HISS predicts that a Ge dangling bond (backed by three Ge) near the interface of Al2O3 on Ge(001) (0.7 Å into the Ge from interface 1, the upper (001) face of Ge against Al2O3, total charge 0, reaction: Ge• + H2O → Ge-OH + H) (remark: one path at one site in one model; the released atom ends up bonded, not free; the start is hardly a minimum; not checked against measurements) has a forward barrier height of 0.02 eV and a ΔE = E_final − E_initial of -0.78 eV.

CCSD(T)//PBE0-D3(BJ) predicts that the gas-phase reaction BH2(OtBu) → BH(OtBu) + H (remark: not checked against measurements) has a bond dissociation enthalpy (BDE) at 298 K of 431.4 kJ mol⁻¹.

DFT-r2SCAN predicts that Mg/Si co-substituted wurtzite GaN with cation-site fractions of 16.7% Mg and 16.7% Si ((0001) film, +2% biaxial strain, one Ga32Mg8Si8N48 SQS, single-domain) (remark: the same calculation in r2SCAN+rVV10 missed its lab check) has an effective thin-film piezoelectric coefficient d33,f (substrate-clamped, along the surface normal) of 3.66 pm/V.

r²SCAN+rVV10 predicts that Ruddlesden-Popper Sr2TiO4 ((001) film at -3% biaxial strain, space group Cmce) (remark: not checked against measurements) has a CN_eff(Ti) of 5.8, a maximum Ti displacement from the ideal position of 0.00 Å and a maximum O displacement from the ideal position of 0.17 Å.

DFT-PBEsol predicts that the band of the wag of OH2 bonded to Hf (mixed with the rock of OH2 bonded to Hf; bend of OH bonded to two Hf; the lower in wavenumber of 2 such; one mode per cell) on hydroxylated monoclinic HfO2(-111) slab carrying 2.3 terminal OH groups, 2.3 bridging OH groups and 2.3 H2O molecules per square nanometer (lateral cell size 1.3 nm²) (remark: such values missed their lab check in r2SCAN+rVV10) has a harmonic frequency of 716 cm-1.

transition-state theory on HSE06-D3(BJ)//r²SCAN+rVV10 gives bis(ethylbenzene)molybdenum adsorbed on a full inhibitor layer of (dimethylamino)trimethylsilane (bound by SiMe3(NMe2) + H* → SiC3H9* + C2H7N; 2.7 per nm²) on non-crystalline Al2O3 with 7.2 surface OH groups per square nanometer (lateral cell area: 1.11 nm²) (remark: not checked against measurements; crowded by its periodic images; one patch of a glass that a learned potential made; the slab has a lower form; with estimated vibrations) an Arrhenius desorption activation energy of the intact molecule at 250 °C of 0.80 eV, a log10 of the rate constant for non-dissociative desorption in s⁻¹ at 150 °C of 8.8, a log10 of the rate constant for non-dissociative desorption in s⁻¹ at 250 °C of 10.7 and a log10 of the rate constant for non-dissociative desorption in s⁻¹ at 350 °C of 11.9.

RPBE at r²SCAN's lattice gives hydrogen at an interstitial site neighboring indium at the gallium position (H_{i}–In_{Ga}) in wurtzite gallium nitride (charge +1, Cs symmetry, local vibrational mode: the 2nd highest of 6, a bend or wag of H across its bond to N) a harmonic vibrational frequency of 890 cm-1.

r²SCAN+rVV10 predicts that ferroelectric orthorhombic (Pca2_1) ZrO2(111) sandwiched between short-circuited Al(111) electrodes (6 cation planes thick, fcc Al strained to fit the film, abrupt single-domain model, polarization counted from cubic fluorite, at the interface that the polarization points away from) (remark: not checked against measurements) has an interfacial separation (outermost film cations to first electrode plane) of 3.13 Å, a Δz_buckling (first electrode layer) of 0.67 Å, an electrode Bader charge (half nearest the interface) of 2.93 e/nm², a ⟨q_Bader⟩ of the film's outermost O atoms of -1.45 e and a maximum protrusion of film oxygen beyond the film's outermost cations of 1.17 Å.

rev-vdW-DF2//r²SCAN+rVV10 predicts that MoO2Cl2 adsorbed on a full inhibitor layer of acetylacetone (enol) (bound by Hacac + OH* → C5H7O2* + H2O; 3.0 per nm²), less one molecule per cell, on hydroxylated m-ZrO2(-111) with 4.5 bridging OH/nm² (lateral cell area: 1.33 nm²) (remark: not checked against measurements; the reference layer relaxed to a lower form) has a molecular ΔE_ads (negative for binding) of -1.08 eV.

r²SCAN+rVV10 predicts that ZrO2 in the tetragonal P42/nmc structure with B replacing 12.5% of the cations, charge-balanced by vacancies on 3.12% of the O sites (zero external stress, random alloy modelled by one Zr28B4O62 SQS) (remark: this method missed its lab check; the polar phase is strongly distorted; the tetragonal cell is distorted, and is tetragonal only on average) has a ΔE relative to the polar Pca2_1 phase of 50.9 meV per formula unit.

ωB97M-V//ωB97X-D3(BJ) gives the gas-phase dissociative ionization e⁻ + MeCH=NH → CH3CNH⁺ + H + 2 e⁻ (parent molecule: ethanimine) an Eth (thermochemical, 0 K) of 10.20 eV.

r²SCAN+rVV10 predicts that the etch reaction CaF2(s) + CH4(g) → CaF(CH3)(g) + HF(g) of CaF2 in its bulk form in Fm-3m has an overall reaction energy per atom removed of 7.40 eV.

r²SCAN-D4/SMD//B3LYP-D4 predicts that the aqueous cleavage of the Ge-N bond of Ge(OH)3-NHGeH3 (a cluster model of germanium oxynitride) by HCl (3 further explicit waters, etchant at 1 mol/L, its parts already together, associative path) (remark: this method missed its lab check; the change with temperature is unreliable) has a common logarithm of the transition-state theory (TST) rate per bond per second with 1 molar pre-associated etchant at 80 °C of 7.1.

rev-vdW-DF2 predicts that (3-dimethylaminopropyl)dimethylindium adsorbed on bare Cu(111) (coverage 1.14 per nm², intact) (remark: partly dissociated, with a bond stretched by over 18%; at best metastable, as a reacted form is lower in r2SCAN+rVV10) has a shortest adsorbate–surface In–Cu distance of 2.86 Å.

RPBE//rev-vdW-DF2 gives atomic Si adlayer on Rh(111) (simulation cell of 1.01 nm² in the surface plane) an average formation energy per adsorbate with respect to SiH4 and H2 gases, 13.9 adsorbates/nm² of -0.72 eV and an average formation energy per adsorbate with respect to SiH4 and H2 gases, 15.9 adsorbates/nm² of -0.62 eV.

rev-vdW-DF2 predicts that CH3CH(C)OH adsorbed on the Co (0001) facet has a net Bader charge of the adsorbate of -0.46 e, a ΔΦ_ads at an area of 0.85 nm² per adsorbate of -0.08 eV and a largest harmonic frequency of the adsorbed species of 3542 cm-1.

one-shot HSE06 on r²SCAN+rVV10 orbitals and geometries predicts that an unsupported 8-cation-layer (010) slab cleaved from ferroelectric o-Hf0.5Zr0.5O2 (Pca21) ([001] polar axis, Hf and Zr on alternating atomic planes, pristine surfaces) (remark: not checked against measurements) has a surface energy per unit area (mean of both faces) of 1.8 J/m^2, an energy measured from that of the bulk P21/c monoclinic structure of 446.0 meV per cation and an energy of the uncleaved crystal above the bulk monoclinic phase (space group P21/c) of 66.1 meV per cation.

r²SCAN+rVV10//rev-vdW-DF2 predicts that the elementary step Al(CH3)3* + CuCl* → Al(CH3)3Cl* + Cu* on Al-terminated θ-CuAl2(001) (remark: this method puts whole depositions too far uphill; the surface itself rearranges) has an energy change of the surface reaction, each species adsorbed on its own of 0.11 eV.

r²SCAN+rVV10 gives the reaction BH3(g) → BH2* + H* (dissociative adsorption; BH2 goes to the Si atom and H to the Ge atom) at the two atoms of one dimer (bare Si and bare Ge) on clean Si0.5Ge0.5(001)-2×1, strained to the lattice of Si (−2.0%) (2.36 nm² cell) (remark: this method missed its lab check on barriers; one random arrangement of the alloy) an activation energy with respect to the adsorbed reactant of 0.08 eV, an ETS − E(separated reactants) of -1.73 eV and a reverse barrier of 0.08 eV.

rev-vdW-DF2 gives the splitting of surface-bound SiIOC(CH3)(CHC(CH3)(O)) into surface-bound acac and SiI fragments on the RuSi(110) slab (structure type CsCl) terminated by Ru and Si (acac: acetylacetonate) (remark: this method missed its lab check) an ETS − EIS, with the adsorbed reactant as initial state of 0.54 eV.

optB86b-vdW predicts that an antiparallel PtS2/GaS heterobilayer with AbbA AcB stacking (PtS2 on top) (stacking order: bottom → top, anions: uppercase, in-plane lattices: strained to match) (remark: not checked against measurements; sensitive to the choice of valence shells) has a relative energy ΔE referenced to AbbA BaC stacking of 71.37 meV per unit cell and a vertical separation between the closest atomic planes of neighboring layers of 3.668 Å.

r²SCAN-D4//ωB97X-D3(BJ) gives the gas-phase reaction e + MnOBr2 → MnBr2 + O⁺ + 2e (remark: not checked against measurements; the double hybrid and the other functionals disagree) an Eth (thermochemical, 0 K) of 16.99 eV.

r²SCAN-D4/SMD//B3LYP-D4 gives aqueous Ge-Si scission with F⁻ as the etching species (Ge(SiH3)(OH)2-SiH3 cluster for SiGe) (no further explicit waters, etchant at 1 mol/L, associative path) (remark: this method missed its lab check; with so few waters the separated reactants lie too high, so the etchant seems too reactive) a ΔG of the product complex vs. separated reactants (25 °C) of -40.7 kJ mol⁻¹.

r²SCAN+rVV10 predicts that the reaction O-ZrCl3* + H2O → O-ZrCl2(OH)* + HCl (co-reactant's ligand exchange; following O-H* + ZrCl4 → O-ZrCl3* + HCl; the grafted Zr is bonded to one O and one OH of the surface) on α-cristobalite SiO2(101) with 4.9 single silanols per nm² (1.63 nm² cell) has a ZPE contribution to the surface reaction barrier Ea, referenced to the adsorbed reactant of -0.14 eV, a ΔZPE of the transition state relative to the separated reactants of -0.04 eV, a zero-point energy correction to the adsorption energy before reaction of 0.11 eV and a ZPE correction to the reaction energy, separated reactants → separated products of -0.08 eV.